DFT results

Formula & Space group & Functional & Mean atomic volume [Å³/atom] \\
\hline
tetragonal Cr₃Mn₃Zn₂C₂ & P4̄m2 & MACE-MPA-0 (machine-learned potential) & 12 \\